Task: estimate the r2SCAN+rVV10//rev-vdW-DF2 result for H transfer from CH₃CH₂OH* to Me-amd* to form HMe-amd* and CH₃CH₂O* on Ru(0001) (HMe-amd: N,N'-dimethylacetamidine, Me-amd: N,N'-dimethylacetamidinate) (remark: not checked against measurements).
Answer: ΔE of reaction with adsorbates at infinite separation -0.43 eV